Q: What does HSE06 on r2SCAN geometries give for an O atom (bonded to 1 In and 2 Ga at 1.83 to 2.10 Å) (the higher in coupling of 2 such) in low-density a-InGaZnO<sub>4</sub> (ρ = 4.75 g/cm³) (melt-quench model no. 6, without defects) (remark: such values missed their lab check; a learned potential made the glass)?
A: The ¹⁷O quadrupole coupling constant (C_Q) is 5.59 MHz.